DFT results

Mg2Au9 [C2/m], (001) surface, 6.2 Å film / HSE06 / calculated E_gap 0.00 eV